DFT results

When tetragonal TiPbO3 (+1% (110) biaxial strain) is calculated with PBE (remark: doubtful: it relaxed to a cell whose proportions differ from the given one's by over 8%), the mean electron mass is 1.00 electron masses.
We ran r2SCAN on LuInGa2O6 [P-3m1] (on the lattice of ScInGa2O6) and found that its mean electron mass is 0.31 electron masses.
When AlB3N4 [Imm2, orthorhombic] (under an applied pressure of 6 GPa) is calculated with PBE+D3(BJ), the mean electron mass is 0.45 electron masses.
When ScY2LaO6 [P3m1, trigonal] is calculated with PBE, the mean electron mass is 1.32 electron masses.
We ran PBEsol on Zn7MgTe8 [Pm, monoclinic] and found that its mean electron mass is 0.10 electron masses.
We ran r2SCAN on Ga2AlAs3 [P63mc] and found that its mean electron mass is 0.08 electron masses.
When Al4GaSb5 [Cm, monoclinic] is calculated with PBEsol, the mean electron mass is 0.19 electron masses.
We ran WC on NaBiZrTiO6 [Cm] (remark: doubtful) and found that its mean electron mass is 2.53 electron masses.